Calculated properties

Crystal  Space group  Case  Functional  Remark  Result
clean Al(111)  -  surface Al atom (bonded to 9 Al, and to F of the adsorbate; 0.2 Å above the adsorbate-free surface's top heavy atom; one of 2 alike) beside the adsorbed product of the step WF5* → WF4* + F* (earlier: WF6 dissociates at its bond to F), coverage 0.91 per nm²  RPBE ΔSCF on r2SCAN+rVV10 geometries  its lab check passed, but had no case like this; not fully relaxed in its magnetic state; may be in another magnetic state; the product may have lower forms  core-level Al 2p3/2 binding energy (from the Fermi level, calibrated to one measured line) 73.28 eV; core-level Al 2p3/2 binding-energy shift (relative to the substrate's own line) 0.64 eV
polar orthorhombic (Pca21) HfO2 with Eu on 6.25% of the cation sites and compensating vacancies on 1.56% of the O sites  -  stress-free, one quasi-random Hf30Eu2O63 cell, uniform polarization reversal through the tetragonal structure  DFT-PBEsol  the same calculation in r2SCAN+rVV10 missed its lab check; the tetragonal structure is distorted; real films switch at far lower fields  intrinsic coercive field from the path's steepest slope (forward) 15.4 MV/cm; intrinsic coercive field from the path's steepest slope (backward) 11.2 MV/cm
Na/α-quartz SiO2(0001) (single adatom, bare siloxane-terminated surface)  -  -  transition-state theory on PBEsol  the same calculation in r2SCAN+rVV10 missed its lab check on barriers; the search for paths was incomplete; a saddle lies slightly off the traced path; the prefactor is assumed, and may be tenfold off  rate per path of hopping in the easiest direction (25 °C) 1.5e+10 s⁻¹; rate per path of hopping in the easiest direction (100 °C) 6.5e+10 s⁻¹; rate per path of hopping in the easiest direction (250 °C) 3.6e+11 s⁻¹
monoclinic Ga2O3  -  complex of Li incorporated on the Ga sublattice and Zr incorporated on the Ga sublattice, charge +1, spin 1, on the Ga site with 4 O at a mean 1.84 Å and the Ga site with 6 O at a mean 2.00 Å, about C1 symmetry, nucleus: Ga with 6 O at 1.92 to 2.09 Å, 2.02 Å from the atom with the most spin  DFT-HSE06  the isotropic part lacks core polarization  principal ⁶⁹Ga hyperfine value (smallest in size) -31.7 MHz; principal ⁶⁹Ga hyperfine value (middle in size) -31.8 MHz; principal ⁶⁹Ga hyperfine value (largest in size) -32.6 MHz
bare InP(110)  -  N atom (bonded to 2 C and Hf; one of 2 alike) of intact adsorbed Hf(NMe2)4, coverage 0.68 per nm²  r2SCAN+rVV10  -  bond length N-C 1.45 Å; bond length N-Hf 2.05 Å; height above the adsorbate-free surface's top heavy atom 4.2 Å
zinc-blende GaAs  F-43m, no. 216  Ti incorporated on the Ga sublattice, charge 0, spin 1/2, about D2d symmetry, nucleus: As with 3 Ga at 2.45 to 2.46 Å and 1 Ti at 2.51 Å, 2.51 Å from the atom with the most spin, mean of 4 alike  DD-PBE0 on HSE06 geometries  the isotropic part lacks core polarization  isotropic ⁷⁵As hyperfine coupling a -41.0 MHz; axial ⁷⁵As hyperfine coupling b (A∥ = a + 2b) -4.43 MHz
zircon-type HfSiO4  -  Au_{i} diffusion, path: the lowest for long-range travel along one line, charge -1  DFT-HSE06  not checked against measurements  migration barrier 0.49 eV
atomic F adsorbed on Al-terminated γ-TiAl(110) precovered with 21.2 F per nm²  -  1.37 nm² cell  rev-vdW-DF2  the surface itself rearranges; an adsorbed state may be short-lived; the layer has a lower arrangement that the search missed; may include a further rebuilding of the surface; the layer is metastable  shortest bond from adsorbate F to surface Al 1.81 Å
the reaction 2 Ni(dmap)2(g) + 4 SiHCl3(g) → Ni2Si(s) + 4 CH3N(CH3)CH2C(CH3)O(g) + 3 SiCl4(g) + 4 H2(g)  -  dmap: 1-dimethylamino-2-propoxide  RPBE//rev-vdW-DF2  this method missed its lab check, putting depositions too far uphill  electronic reaction energy -0.91 eV; reaction free energy with each gas at 1 bar (200 °C) -5.68 eV; reaction free energy with each gas at 1 bar (300 °C) -6.53 eV; reaction free energy with each gas at 1 bar (400 °C) -7.37 eV
the third transition state in the aqueous cleavage of the Ge-Ge bond of Ge(GeH3)(OH)2-GeH3 (a cluster model of germanium) by OH⁻  -  1 further explicit water, etchant at 1 mol/L, associative path; at this point: H transfer  ωB97M-V/SMD//B3LYP-D4  -  intrinsic atomic orbital charge on the central Ge 1.33 e; intrinsic atomic orbital charge on the leaving Ge -0.06 e
initially clean Ag(100) after adsorption of 12.0 O atoms per nm²  -  1.33 nm² cell  r2SCAN+rVV10  a rebuilt layer, which a real surface needn't reach; from a provisional projection  mean O-Ag ICOHP (added O bonded to 5 Ag, with at least one of those over 0.6 Å above it) -1.39 eV; mean O-Ag bond order ICOBI (added O bonded to 5 Ag, with at least one of those over 0.6 Å above it) 0.21
the reaction HCHO* → CH2* + O* on Ru(0001) precovered with 5.9 C2H5 per nm²  -  1.02 nm² cell  harmonic transition-state theory on r2SCAN+rVV10//rev-vdW-DF2  the same calculation in rev-vdW-DF2 missed its lab check on clean surfaces' barriers  log10 of the forward rate constant in s⁻¹ (200 °C) 3.8; log10 of the forward rate constant in s⁻¹ (300 °C) 5.5; log10 of the forward rate constant in s⁻¹ (400 °C) 6.7
w-AlN  -  complex of Be incorporated on the Al sublattice and a N vacancy, charge +2, Cs symmetry  DFT-r2SCAN  -  mean distance from Be to 3 N neighbours (for the defect's Be, 72-site cell, one k-point) 1.704 Å; net spin moment 0 μB
α-Al2O3  R-3c, no. 167  complex of C incorporated on the Al sublattice and Ca incorporated on the Al sublattice, in its lowest form at each charge  DFT-HSE06  not checked against measurements  lowest principal value of the elastic dipole (positive if it expands the crystal) (charge 0) 16.3 eV; middle principal value of the elastic dipole (positive if it expands the crystal) (charge 0) 23.6 eV; highest principal value of the elastic dipole (positive if it expands the crystal) (charge 0) 24.7 eV
one Re atom on free-standing monolayer 1T-PtSe2 with one Pt vacancy  -  -  rev-vdW-DF2 on r2SCAN+rVV10 geometries  the same calculation in r2SCAN+rVV10 missed its lab check; the top is a crossing of two electronic states  energy relative to the free atom (at the transition state for passing through) -3.56 eV
bond-breaking step MoBr4* → MoBr3* + bromine adatom on molybdenum (110) with a preadsorbed NH density of 10.7 nm⁻²  -  1.12 nm² cell  rev-vdW-DF2  this method missed its lab check on clean surfaces' barriers; the clean surface's value is doubtful  energy of the transition state less that on the clean surface, both relative to the gas 3.22 eV